Computed values

We ran TASK on an N dangling bond (backed by two Si and one Al) with added F near the interface of Si3N4 on the polar faces of Al0.25Ga0.75N (1.1 Å into the amorphous Si3N4 from interface 1, the metal face, (0001), of Al0.25Ga0.75N against Si3N4) (remark: one site in one model; one charge is only metastable; the glass itself may hold the carrier; a lower structure may be missing; the passivant doesn't stay bonded at the defect; the defect moves or rebonds away from this site; a nearby site is lower; a lower state of another sort isn't counted; the same calculation in HSE06 missed its lab check) and found that its 0/-1 trap level above the Al<sub>0.25</sub>Ga<sub>0.75</sub>N valence band edge is 0.33 eV.